formula  system  functional  remark  electronic energy change of the reaction, ΔE [eV]  free energy change of the reaction at 200 °C, 1 bar of each gas [eV]  free energy change of the reaction at 300 °C, 1 bar of each gas [eV]  free energy change of the reaction at 400 °C, 1 bar of each gas [eV]
reaction Ru(dmpd)2(g) + 8 O3(g) → Ru(s) + 10 CO2(g) + 4 CO(g) + 11 H2(g)  dmpd: 2,4-dimethylpentadienyl  rev-vdW-DF2  this method missed its lab check, putting depositions too far uphill  -51.90  -63.94  -66.05  -68.17
reaction Co(iPr-amd)2(g) + 4 SiH2I2(g) → CoSi2(s) + 2 SiI4(g) + 4 CH3CCH(g) + 2 CH3CN(g) + 10 H2(g) + N2(g)  iPr-amd: N,N'-diisopropylacetamidinate  optB88-vdW//rev-vdW-DF2  this method missed its lab check, putting depositions too far uphill  10.85  -0.46  -2.39  -4.34
reaction Ni(acac)2(g) + CH3CH(CH3)OH(g) → Ni(s) + 2 Hacac(g) + CH3C(CH3)O(g)  Hacac: acetylacetone (enol), acac: acetylacetonate  RPBE//rev-vdW-DF2  this method missed its lab check, putting depositions too far uphill  -0.04  -1.14  -1.34  -1.54
reaction Mo((CH3)3CN)2(N(CH3)2)2(g) + 2 SiH4(g) → MoSi2(s) + 2 (CH3)3CNH2(g) + 2 CH3NCH2(g) + 3 H2(g)  -  optB88-vdW//rev-vdW-DF2  this method missed its lab check, putting depositions too far uphill  -0.20  -2.73  -3.25  -3.76
reaction Mo(CH2CHCH2)Cp(CO)2(g) + 23/3 O3(g) → Mo(s) + 10 CO2(g) + 5 H2O(g)  -  RPBE//rev-vdW-DF2  this method missed its lab check, putting depositions too far uphill  -59.17  -62.85  -63.69  -64.52
reaction Ti(N(CH3)2)4(g) + 2 SiH3CH3(g) → TiSi2(s) + 2 HN(CH3)2(g) + 2 CH3NCH2(g) + 2 H2(g) + 2 CH4(g)  -  RPBE//rev-vdW-DF2  this method missed its lab check, putting depositions too far uphill  1.08  -2.03  -2.65  -3.27
the reaction Co(acac)2(g) + CH3CH2OH(g) → Co(s) + CH3CHO(g) + 4 C2H4(g) + 2 CO2(g)  acac: acetylacetonate  optB88-vdW//rev-vdW-DF2  this method missed its lab check, putting depositions too far uphill  2.89  -1.28  -2.06  -2.82